Task: estimate the r2SCAN result for PrCo2Ge2 in I4/mmm.
Answer: vibrational Helmholtz free energy at 50 K 32 meV atom⁻¹, vibrational Helmholtz free energy at 100 K 29 meV atom⁻¹, vibrational Helmholtz free energy at 200 K 11 meV atom⁻¹, vibrational Helmholtz free energy at 298 K -17 meV atom⁻¹, vibrational Helmholtz free energy at 600 K -147 meV atom⁻¹ and vibrational Helmholtz free energy at 1000 K -378 meV atom⁻¹

Q: What does r2SCAN give for wurtzite LaN?
A: The strongest infrared line wavenumber is 347 cm-1, the absolute infrared intensity of the most intense band is 1958 km/mol, the combined IR intensity of all vibrational modes is 2915 km/mol and the largest ω_LO among the polar modes is 539 cm-1.

Task: estimate the r2SCAN result for Gd2B4O9 in P-1.
Answer: percentage lattice strain Δa/a at 1% volume dilatation 0.34, per cent change in b-axis length for a unit-cell volume change of 1 per cent 0.39 and Δc/c_0 in percent at a ΔV/V_0 of 1% 0.19

Task: estimate the r2SCAN result for InNiTh in P-62m.
Answer: (1/ρ)(dρ/dT) at 300 K 0.34 % per K, ρ(77 K) 11 μΩ-cm, 8 nm wire resistivity at 300 K along the best of three axes 50 μΩ-cm, current-weighted MFP at 300 K 5.2 nm, Drude relaxation time at 300 K 10 fs and electronic thermal conductivity LσT at 300 K (Wiedemann–Franz) 13 W/m·K

Q: What does r²SCAN+rVV10 and r²SCAN give for NdTlS2 in R-3m?
A: The Fröhlich polaron constant α of conduction electrons is 2.42, the electron polaron binding energy E_p is 71 meV, the polaron mass for electrons is 1.6 m0, the α_h is 1.37, the polaronic binding energy of a hole is 40 meV and the polaron-renormalised hole mass is 0.44 m0.

Q: What does r²SCAN+U give for CaV2O4 in Fddd?
A: The O rms displacement from equilibrium along a, ⟨u_a²⟩^(1/2), at 298 K is 0.083 Å, the b-axis RMS displacement of O at 298 K is 0.080 Å and the rms vibrational amplitude of oxygen in the c direction at 298 K is 0.080 Å.

Task: estimate the PBEsol with spin–orbit coupling result for InPtLu in P-62m.
Answer: (1/ρ)(dρ/dT) at 300 K 0.34 % per K, ρ(77 K) 9.1 μΩ-cm, 8 nm wire resistivity at 300 K along the best of three axes 30 μΩ-cm, current-weighted MFP at 300 K 5.0 nm, Drude relaxation time at 300 K 8.7 fs and electronic thermal conductivity LσT at 300 K (Wiedemann–Franz) 17 W/m·K

Q: What does r²SCAN+rVV10 give for K2AgP in Cmcm?
A: The centroid of the K-projected phonon DOS is 109 cm-1, the centroid of the Ag-projected phonon DOS is 97 cm-1 and the centroid of the P-projected phonon DOS is 213 cm-1.

Task: estimate the r²SCAN with spin–orbit coupling result for holes in the valence band of Hf2Ba3O7 in I4/mmm.
Answer: (PF/τ)_max (300 K) 24 ×10¹⁰ W/(m K² s), (PF/τ)_max (600 K) 35 ×10¹⁰ W/(m K² s) and (PF/τ)_max (900 K) 39 ×10¹⁰ W/(m K² s)

Task: estimate the r2SCAN result for PrPS in Pnma (at 600 K).
Answer: median mean free path of heat carriers 19 nm, median v_g of heat-carrying phonons 2.6 km/s and median heat-carrier lifetime 6.6 ps

Q: What does r²SCAN+U give for SnCrLaCaO6 in Pc?
A: The total magnetic moment per atom is 0.30 μB per atom.

Q: What does r²SCAN+rVV10 give for Sn2ZnNa2S6 in Fdd2?
A: The centroid of the Na-projected phonon DOS is 133 cm-1, the centroid of the Zn-projected phonon DOS is 146 cm-1, the centroid of the Sn-projected phonon DOS is 146 cm-1 and the centroid of the S-projected phonon DOS is 234 cm-1.